PBEsol+DMFT gives Fe_Ru in CsCl-type TiRu (1 out of 16) a largest lasting magnetic moment of any d shell in the paramagnetic regime of 0.170 μB and a largest instantaneous d-electron local moment of 1.725 μB.

PBEsol+DMFT predicts that Al_Co in Co₂FeSi (Fm3̄m) (1 out of 16) has a largest lasting magnetic moment of any d shell in the paramagnetic regime of 2.432 μB and a largest instantaneous d-electron local moment of 2.658 μB.

PBEsol+DMFT gives Sr₂MnSi₂O₇ melilite a largest lasting magnetic moment of any d shell in the paramagnetic regime of 4.840 μB and a largest instantaneous d-electron local moment of 4.856 μB.

PBEsol+DMFT predicts that Sc_Co⁰ in Sc₃CoZn₂ (P4/mmm) (24-atom supercell) has a largest lasting magnetic moment of any d shell in the paramagnetic regime of 0.299 μB and a largest instantaneous d-electron local moment of 1.496 μB.

PBEsol+DMFT gives Baᵢ⁰ in BaCoSi (P4/nmm) (24-atom supercell) a largest lasting magnetic moment of any d shell in the paramagnetic regime of 0.091 μB and a largest instantaneous d-electron local moment of 1.349 μB.

PBEsol+DMFT predicts that BaCuCrTe₃ (P2₁/m) has a largest lasting magnetic moment of any d shell in the paramagnetic regime of 3.441 μB and a largest instantaneous d-electron local moment of 3.628 μB.

PBEsol+DMFT predicts that KCr₃S₅ (C2/m) (remark: not the ground state) has a largest lasting magnetic moment of any d shell in the paramagnetic regime of 3.103 μB and a largest instantaneous d-electron local moment of 3.315 μB.

PBEsol+DMFT gives Mg₂Ni₃In₃ (P6₃/mcm) a largest lasting magnetic moment of any d shell in the paramagnetic regime of 0.043 μB and a largest instantaneous d-electron local moment of 0.904 μB.